Simulation summary

Compound & Space group & System & Functional & Remark & Result \\
\hline
one Ag atom on free-standing pristine monolayer 1H-WSe$_2$, at 2% biaxial tension & - & adsorption geometry, 81-atom sheet under periodic boundary conditions & HSE06+rVV10 on r²SCAN+rVV10 geometries & - & E$_{HOMO}$ − E$_{vac}$ (atom side) -4.32 eV; E$_{LUMO}$ − E$_{vac}$ (atom side) -3.80 eV \\
isolated slab of 6 cation layers cleaved from bulk rutile TiO$_2$ (P42/mnm) along the (101) plane & - & equilibrium in-plane lattice, per-area values based on the as-cut area, adsorbate-free & r²SCAN+rVV10 & not checked against measurements; the k-mesh can miss a band edge & electron affinity E$_{vac}$ − E$_C$ (bulk E$_C$, avg. of both faces) 4.70 eV \\
a-InGaZnO (In:Ga:Zn = 2:1:1) & - & O atom (bonded to 4 In at 2.10 to 2.30 Å), defect-free quenched configuration #7 & DFT (r2SCAN) & such values missed their lab check; a learned potential made the glass & ¹⁷O QCC (C_Q) -2.37 MHz; quadrupolar asymmetry parameter η$_Q$ 0.67 \\
substitutional fluorine impurity (F_O) in amorphous Ga$_2$O$_3$ & - & defect charge +1, fluoride anion with Ga–F bonds of 1.98 Å, 2.03 Å and 2.11 Å & DFT (r2SCAN) & a learned potential made the glass & highest harmonic wavenumber of the defect with the host atoms frozen 398 cm-1; net Bader charge of that fluorine atom -0.80 e \\
reaction Rh(C2H4)2(Cp)* → Rh(C2H4)(Cp)* + C2H4* on Rh(111) & - & - & harmonic transition-state theory on r²SCAN+rVV10//rev-vdW-DF2 & the same calculation in rev-vdW-DF2 missed its lab check on barriers; a lower path, on which other bonds change too, may exist; the slab's lower magnetic state isn't used & log10(k$_1$/s⁻¹), forward step, T = 200 °C -3.0; log10(k$_1$/s⁻¹), forward step, T = 300 °C -0.2; log10(k$_1$/s⁻¹), forward step, T = 400 °C 1.8; base-10 logarithm of the per-site reverse rate constant in s⁻¹ at 300 °C and unit coverages -16.8; log10 of the reactive sticking coefficient at 300 °C -2.2 \\
bare (10$\bar{1}$0) surface of GaN & - & etch step *NH + HBr(g) → Br (on 1 Ga) + *NH-H (HBr splitting its H-Br bond; once the site has reacted with 1 HBr), A$_{cell}$ = 0.99 nm² & rev-vdW-DF2//r²SCAN+rVV10 & not checked against measurements & E$_{ads}$ = E(surface + reactant) − E(surface) − E(reactant) -0.47 eV; ΔE (separated reactants → product) -1.55 eV \\
β-Si3N4 & P63/m & Ti on Si's site, neutral, 1e20 defects/cm³, averaged over directions & HSE06 (partly with r²SCAN force constants) + T-matrix and Boltzmann transport & the same calculation in r2SCAN missed its lab check; this method makes the pure crystal's conductivity far too high & added lattice thermal resistivity Δ(1/κ$_L$) at 300 K 4.4 m K/kW \\
a-InGaZnO (In:Ga:Zn = 1:2:1) & - & O atom (bonded to 4 Zn; to 3 Zn without the defect; 2.32 Å from the defect) at an O vacancy holding two H (charge 0; as two H on metals; the missing O was bonded to 1 In, 2 Ga and 1 Zn; nearest metals Zn at 1.9 Å, Ga at 2.0 Å, In at 2.2 Å, Ga at 3.0 Å and Ga at 3.2 Å) & DFT (r2SCAN) & not checked against measurements; a learned potential made the glass; includes a lasting rearrangement of the glass; with the core hole its sign may differ & O 1s binding energy shift without final-state effects, relative to the O average in the defect-free film -0.61 eV; ΔE$_B$(O 1s, initial state) with respect to the same site in the defect-free cell 0.11 eV \\
gas-phase ion-pair formation e⁻ + i-C3F7 → CF3CF⁻ + CF3⁺ + e⁻ & - & parent molecule: heptafluoroisopropyl radical & B2GP-PLYP-D3(BJ)//ωB97X-D3(BJ) & not checked against measurements & thermodynamic energy threshold E$_{thr}$ at 0 K 10.93 eV \\
InGaZnO$_4$ with an amorphous structure & - & random atom, defect-free & LAK ΔSCF on r²SCAN geometries & not checked against measurements; a learned potential made the glass & mean shift in Zn 2p core-electron binding energy (ΔCEBE) across the 5 sites whose first coordination shell is 5 O, measured from the Zn average in the defect-free film -0.06 eV \\
cubic LiAl & Fd$\bar{3}$m, No. 227 & random substitution of aluminum by lithium, concentration 12% on the aluminum sublattice, 6.2 per 100 sites overall & DFT-PBEsol & - & calculated density 1.65 g/cm3; ΔV/V$_0$ vs. the defect-free crystal with equal site count (uncertainty ≥ 0.5 percentage points) -0.3 % \\
ZnO & - & As-for-O substitution (AsO), uncharged, spin moment 1 μ$_B$ per defect, 1e20 defects per cm³ & PBEsol (partly with r²SCAN force constants) + T-matrix and Boltzmann transport & the same calculation in r2SCAN missed its lab check; leaves out scattering by the defect's spin or reorientation; sensitive to a small gap between the defect's levels & mode-averaged phonon-defect scattering rate at ν = 1.5 THz 80 ns⁻¹; mode-averaged phonon-defect scattering rate at ν = 2 THz 150 ns⁻¹; mode-averaged phonon-defect scattering rate at ν = 3 THz 72 ns⁻¹; mode-averaged phonon-defect scattering rate at ν = 4 THz 65 ns⁻¹ \\
bare, unpassivated (0001) surface of the α polymorph of Al$_2$O$_3$ & - & O atom (bonded to Mo, and to Al of the surface) of intact adsorbed MoOCl4, surface coverage 0.73 nm⁻² & PBEsol ΔSCF on r²SCAN+rVV10 geometries & its lab check passed, but had no case like this; partly dissociated, with a bond stretched by over 18%; a bond of the surface opens; less sure, as electrons probably drifted into a level that the hole pulls down & O 1s core-level binding energy (CLBE, from the surface's pre-adsorption vacuum level, aligned to one measured peak) 537.31 eV; O 1s relative binding energy (substrate line set to zero) 1.85 eV \\
Si(111), with one F on each top Si atom & - & recoil ejection of SiF from the surface, kick along the outward normal to the group SiF as a whole, which has 3 Si-Si bonds to the surface and whose Si lies 1.61 Å below the highest atom, 1.15 nm² cell at 0 K, one trajectory after a recoil of 7.628 eV & r²SCAN molecular dynamics & - & outward normal displacement Δz of SiF at 114.57 fs 3.52 Å \\
clean (110) facet of W & - & reaction Hf(NMe2)4 → C8H23HfN4* + H* (by C-H scission; Hf(NMe2)4 = tetrakis(dimethylamido)hafnium) at a full inhibitor layer of butanoic acid (bound by nPrCOOH → C4H7O* + O* + ½ H2; 4.0 per nm²), less one molecule per cell,, in-plane cell area 1.48 nm² & optB88-vdW//r²SCAN+rVV10 & not checked against measurements & ΔE$_{TS}$ (vs. separated reactants) -1.03 eV; E$_a$ from the adsorbed state 0.49 eV; transition-state energy difference between the inhibited and uninhibited surfaces (inhibited − uninhibited, each at its best site) 1.90 eV; reaction energy from the separated reactants to the adsorbed products -1.48 eV \\
hexagonal TiRuP & P$\bar{6}$2m, No. 189 & r2SCAN-optimized geometry & PBEsol + Boltzmann transport with a constant relaxation time & the same calculation in r2SCAN missed its lab check on Hall coefficients for a constant mean free path; a component's sign depends on the scattering that is assumed; so anisotropic that a polycrystal's value can lie far from the mean & low-field ordinary Hall constant at 295 K for a field applied along the a direction (positive if hole-like) -0.885 ×10⁻¹⁰ m³/C; low-field ordinary Hall coefficient R$_H$ at 295 K for B ∥ c 13.4 ×10⁻¹⁰ m³/C; direction-averaged initial slope dρ_H/dB of the ordinary Hall resistivity at 295 K (negative if electron-like) 3.89 ×10⁻¹⁰ m³/C \\
stepped Ir(211) with one Ir atom at a depth of 0.7 Å replaced by Sn & - & - & BEEF-vdW on rescaled rev-vdW-DF2 geometries & the same calculation in rev-vdW-DF2 missed its lab check on pure metals & formation energy of substitutional Sn on the Ir site (relative to bulk solid α-Sn and Ir) -1.36 eV; seg. energy (ref. like site at depth 4.6 Å, negative favors this site) -2.11 eV \\
bare C54-TiSi2(001) & - & reaction HfCl4 → HfCl4* (between the inhibitors) at a full inhibitor layer of (dimethylamino)trimethylsilane (bound by SiMe3(NMe2) → SiC3H9* + C2H6N*; 1.3 per nm²), 1.57 nm² cell & r²SCAN+rVV10 & not checked against measurements; the inhibitors move aside, over an unknown barrier; the slab has a lower form & reaction energy from the separated reactants to the adsorbed products -2.31 eV \\
initially bare amorphous HfO2, after replacing 2.5 O per nm² by S & - & 1.20 nm² cell & HSE06//r²SCAN+rVV10 & a rebuilt layer, which a real surface needn't reach; one patch of a glass that a learned potential made & vacuum potential energy step change from the unmodified surface, relative to the deep-slab potential 0.33 eV \\
uncovered (110) face of molybdenum & - & Si atom (in C3H7Si; bonded to C, and to 4 Mo of the surface) of reacted Si(nPr)Cl3 (split into C3H7Si (on Mo) and 3 × Cl (on Mo)), surface coverage 0.89 nm⁻² & r²SCAN ΔSCF on r²SCAN+rVV10 geometries & not checked against measurements; other products may be lower & core-level Si 2p3/2 binding-energy shift (relative to Si bonded to C and 3 Cl in gaseous Si(nPr)Cl3, after adding the adsorbate-free surface's work function) -5.75 eV; initial-state part of the Si 2p3/2 shift (relative to Si bonded to C and 3 Cl in gaseous Si(nPr)Cl3, after adding the adsorbate-free surface's work function) -2.39 eV; final-state (screening) part of the Si 2p3/2 shift (relative to Si bonded to C and 3 Cl in gaseous Si(nPr)Cl3, after adding the adsorbate-free surface's work function) -3.36 eV \\
tetragonal WSi$_2$(112) & I4/mmm, No. 139 & C11b-type, slab thickness 15.7 Å, 1×1 surface cell, atoms relaxed, interplanar spacing at the cut 0.67 Å, Si termination on both faces, Si site at depth 1.98 Å from the outermost atom & DFT (r2SCAN) & - & z − z$_{bulk}$ (z along the outward surface normal) 0.11 Å; lateral displacement relative to the bulk-terminated position 0.04 Å; Bader charge 0.06 e; d$_{min}$(Si-W) 2.472 Å \\
bulk Si (Fd-3m) containing Sb_Si defects at a site fraction of 0.463% (2.3×10²⁰ cm⁻³) & - & without spin-orbit coupling, periodic arrangement of neutral dopant atoms, undoped bulk r2SCAN cell dimensions & DFT (r2SCAN) & the same calculation in HSE06 missed its lab check & electron optical mass (pristine host, rigid-band model, same carrier concentration) 0.308 m0; unscreened free-carrier plasma energy from rigid filling of the undoped host's conduction bands to the same electron concentration 1.01 eV \\
a free-standing (010) film of 6 cation layers cut from polar orthorhombic (Pca21) Hf0.5Zr0.5O2 & - & polar axis c, Hf and Zr in alternate planes, with 1 × (3 O replaced by 2 N) on each face per 27 Å² cell & r²SCAN+rVV10 & not checked against measurements & percentage change from bulk in the separation of cation layers 1 and 2 (labelled from the surface whose vacuum level is higher) -2.0 %; percentage change from bulk in the separation of cation layers 2 and 3 (labelled from the surface whose vacuum level is higher) -0.6 %; percentage change from bulk in the separation of cation layers 3 and 4 (labelled from the surface whose vacuum level is higher) -0.5 %; percentage change from bulk in the separation of cation layers 4 and 5 (labelled from the surface whose vacuum level is higher) -0.2 %; percentage change from bulk in the separation of cation layers 5 and 6 (labelled from the surface whose vacuum level is higher) -9.8 % \\
Cu on Nb's site in amorphous Ni60Nb40 & - & mean over sites & DFT (r2SCAN) & a learned potential made the glass & electrons lost by Cu according to Bader charge analysis -0.24 e; volume enclosed by the zero-flux surfaces around Cu 13.8 Å³; Cu magnetic moment 0.0 μ_B; nearest-neighbour distance from Cu 2.56 Å \\
homonuclear pair of neutral aluminum atoms in isolation & - & lowest-energy state found, zero impact parameter, as a function of c.m. collision energy & scalar-relativistic CCSD(T) & not checked against measurements & r$_{min}$(E = 1000 eV) 0.3669 Å; r$_{min}$(E = 3000 eV) 0.2257 Å \\
second transition state in the aqueous cleavage of the Si-Cl bond of SiCl3-Cl by water & - & 3 further explicit waters, in pure water, associative path; at this point: H transfer & ωB97M-V/SMD//B3LYP-D4 & - & Si-Cl WBO (bond to leaving group) 0.78; central Si atomic charge (IAO) 1.26 e; IAO-derived partial atomic charge on the Cl being displaced -0.39 e \\
gaseous Ga(PH3) & - & name: (phosphine)gallium & ωB97M-V//ωB97X-D3(BJ) & - & ground-state multiplicity 2 \\
polar dissociation of an isolated GeBr$_3$ molecule to GeBr$_2$⁺ and Br⁻ by electron impact & - & - & B2GP-PLYP-D3(BJ)//ωB97X-D3(BJ) & not checked against measurements & thermodynamic energy threshold E$_{thr}$ at 0 K 7.84 eV \\
initially bare Si0.5Ge0.5(100), with buckled dimers (p(2×2)), after adsorbing 1.6 HF per nm² & - & reaction HF(g) → HF(surface, split or whole), 1.23 nm² slab cell & rev-vdW-DF2//r²SCAN+rVV10 & r2SCAN+rVV10 missed its lab check on metals; one random arrangement of the alloy & mean ΔE$_{rxn}$ from zero up to this coverage -2.36 eV; average reaction energy from 0.8 per nm² to this coverage -2.49 eV \\
gaseous ICN & - & name: cyanogen iodide & B2GP-PLYP-D3(BJ)//ωB97X-D3(BJ) & not checked against measurements & EA_v 0.03 eV; EA_ad 1.58 eV; negative-ion vertical detachment energy 3.32 eV \\
tetragonal LaCuAl$_3$ & I4mm, No. 107 & r2SCAN-optimized geometry & hybrid DFT (HSE06) & - & G/A (ballistic) across (001) 0.323 ×10¹⁵ S/m²; G/A (ballistic) across (100) 0.399 ×10¹⁵ S/m²; G/A (ballistic) across (110) 0.369 ×10¹⁵ S/m²; G/A (ballistic) across (101) 0.398 ×10¹⁵ S/m²; G/A (ballistic) across (111) 0.371 ×10¹⁵ S/m² \\
amorphous gallium zinc oxide with an atomic Ga:Zn ratio of 2:1 & - & O atom (bonded to 2 Ga and 1 Zn; 3.06 Å from the defect) at interstitial H (charge -1; as a hydroxyl; nearest metals Zn at 2.6 Å, Zn at 2.6 Å, Zn at 2.6 Å, Zn at 2.7 Å and Zn at 2.7 Å) & HSE06 on r²SCAN geometries & such values missed their lab check; a learned potential made the glass; metals trap two of the electrons, and in HSE06 such forms are almost never as stable as charge +1; includes a lasting rearrangement of the glass; the sign means little, as η is near 1 & ¹⁷O QCC (C_Q) 5.27 MHz \\